Calculated properties

We ran PBEsol on HSE06 geometries on Rh on Ti's site in rutile TiO2 [P42/mnm] (charge +1, spin 1, about Cs symmetry, nucleus: Rh with 6 O at 1.82 to 1.99 Å, part of the defect and with the most spin) and found that its site spin magnetisation (Voronoi-cell integration) is 0.922 electrons.
When a Ga vacancy near the interface of Al2O3 on As-terminated In0.5Ga0.5As(001) (2.4 Å into the In0.5Ga0.5As from interface 1, the upper As-terminated (001) face of In0.5Ga0.5As against Al2O3, at a site bonded to 4 As) is calculated with HSE06 hybrid DFT (remark: one site in one model; includes a wider rearrangement of the stack; the carrier is trapped on other atoms nearby; not converged with the cell's size; a lower state of another sort isn't counted; this method missed its lab check), the effective U for charge state -1 is 1.61 eV.
When gaseous Al(SiMe3)Cl2 (name: dichloro(trimethylsilyl)aluminium) is calculated with G0W0@ωB97X-D3(BJ)//ωB97X-D3(BJ) (remark: not checked against measurements), the ionisation energy of occupied level 2, counted from the highest, degenerate levels grouped is 11.3 eV, the ionisation energy of occupied level 3, counted from the highest, degenerate levels grouped is 11.6 eV, the ionisation energy of occupied level 4, counted from the highest, degenerate levels grouped is 11.9 eV, the ionisation energy of occupied level 5, counted from the highest, degenerate levels grouped is 12.3 eV, the ionisation energy of occupied level 6, counted from the highest, degenerate levels grouped is 13.2 eV and the ionisation energy of occupied level 7, counted from the highest, degenerate levels grouped is 14.0 eV.
When a surface Si atom (bonded to 3 N, and to Si of the adsorbate; 0.2 Å below the adsorbate-free surface's top heavy atom) beside reacted Si2H6 (split into SiH2 (on N and Si), H (on Si) and SiH3 (on N and Si)) on beta-Si₃N₄ (0001) (clean surface) (coverage 0.67 per nm²) is calculated with HSE06 ΔSCF on r²SCAN+rVV10 geometries (remark: its lab check passed, but had no case like this; the surface is metastable, as it has a lower form; other products may be lower), the Si 2p3/2 binding energy (referenced to the vacuum level of the adsorbate-free surface, calibrated to one measured line) is 107.13 eV and the Si 2p3/2 binding energy shift relative to the substrate peak is 0.32 eV.
We ran r2SCAN meta-GGA on a vacancy of La next to interstitial H in rhombohedral LaAlO3 [R-3c] (charge -2, C2 symmetry, local vibrational mode: the highest of 2, mainly a stretch of O-H) and found that its ν_anh(0→1) of the uncoupled mode is 3519 cm⁻¹, its first-overtone band position including anharmonicity is 6879 cm⁻¹, its anharmonically corrected fundamental band position after H-to-D exchange is 2591 cm⁻¹, its frequency ratio r = ω_H/ω_D including anharmonicity is 1.358 and its anharmonic frequency shift relative to the harmonic value is -4.2 %.
We ran DFT (PBEsol) on the band of the O-H stretch of hydrogen-bonded OH bonded to two Al (2 modes per cell) at the reacting site before the step O-H* + HfBr4 → O-HfBr3* + HBr on (0001)-oriented α-Al₂O₃ with a hydroxylated surface (15.3 bridging OH sites/nm²) (1.4 nm² cell) and found that its mean length of the bonds involved in the stretch is 0.989 Å.
We ran LAK on r²SCAN geometries on an O atom (bonded to 1 Ga and 3 Zn at 1.84 to 2.16 Å) in amorphous Ga-Zn-O with Ga:Zn = 5:1 (defect-free, quenched sample 6) (remark: such values missed their lab check; a learned potential made the glass) and found that its ¹⁷O C_Q is -2.58 MHz.
We ran HSE06 hybrid DFT on C on O's site next to interstitial Li in monoclinic HfO2 [P21/c] (charge 0, spin 1/2, on the O site with 4 Hf at a mean 2.20 Å, about C1 symmetry, nucleus: Li with 4 O at 1.83 to 2.16 Å, 1 C at 2.09 Å and 2 Hf at 2.44 to 2.55 Å, part of the defect, 2.09 Å from the atom with the most spin) and found that its ⁷Li principal hyperfine coupling constant of smallest magnitude is -0.52 MHz, its ⁷Li principal hyperfine coupling constant of intermediate magnitude is -5.19 MHz and its ⁷Li A-tensor eigenvalue with the largest absolute value is -6.19 MHz.
We ran HSE06 hybrid DFT on the (V_O + Ga_Hf) complex in HZO [Pc] (polar orthorhombic phase, Hf and Zr in alternate (001) planes, charge -2, spin 1/2, on the O site with 2 Hf and 1 Zr at a mean 2.11 Å, about C1 symmetry, nucleus: Zr with 7 O at 2.04 to 2.25 Å, 3.52 Å from the atom with the most spin) (remark: not checked against measurements) and found that its ⁹¹Zr quadrupole coupling constant C_Q is -19.5 MHz and its asymmetry parameter η is 0.51.
We ran r²SCAN on HSE06 geometries on the (Niᵢ + Sn_Si) complex in silicon (charge +1, spin 1/2, about Cs symmetry, nucleus: Si with 4 Si at 2.36 Å, 5.9 Å from the atom with the most spin, mean of 2 alike) (remark: sensitive to the k-mesh; the isotropic part lacks core polarization) and found that its ²⁹Si isotropic hf coupling (A_xx + A_yy + A_zz)/3 is -6.12 MHz and its b(²⁹Si) (A∥ = a + 2b) is -2.48 MHz.
We ran r2SCAN meta-GGA on substitutionally Zr-doped MgZnO₂ (Pmc21), Zr_Mg on 3.12% of the Mg sites, 6.6×10²⁰ cm⁻³ (ordered alloy, periodic array of neutral dopants, at the undoped r2SCAN lattice, no spin-orbit coupling) (remark: not checked against measurements) and found that its E_F relative to the CB edge is 1.090 eV.
We ran r2SCAN meta-GGA on Zr on Sc's site next to Zr on Sc's site in cubic Sc2O3 [Ia-3] (charge -2, on the Sc site with 6 O at 2.08 to 2.16 Å) (remark: such values missed their lab check, which had only other elements) and found that its initial-state Sc 2p core-level binding energy shift relative to the pristine crystal for an atom 4.4 Å from the defect center is -0.60 eV and its initial-state Sc 2p core-level binding energy shift relative to the pristine crystal for an atom 4.5 Å from the defect center is -0.63 eV.